| Formula | Symmetry | System | Functional | Remark | Initial-state B 1s core-level binding energy shift relative to the pristine crystal for an atom 1.5 Å from the defect center [eV] | Initial-state chemical shift of the B 1s binding energy with respect to the defect-free host, averaged over 2 atoms located 1.9 Å from the center of the defect [eV] | Initial-state B 1s BE shift vs. pristine bulk (one atom at 2.2 Å from the defect center, lower-valued of 2 distinct environments there) [eV] | Initial-state ΔE$_{B}$(B 1s) w.r.t. perfect crystal (avg. of 2 atoms at r = 2.2 Å from defect center, higher-valued of 2 site types at this r) [eV] | Initial-state B 1s core-level binding energy shift relative to the pristine crystal for an atom 3.1 Å from the defect center [eV] | Initial-state chemical shift of the B 1s binding energy with respect to the defect-free host, averaged over 2 atoms located 3.9 Å from the center of the defect [eV] |
|---|---|---|---|---|---|---|---|---|---|---|
| BN | F-43m | O on N's site next to S on N's site, charge 0 | r²SCAN | such values missed their lab check, which had only other elements | -1.43 | 0.52 | -0.82 | 0.28 | 0.29 | -0.58 |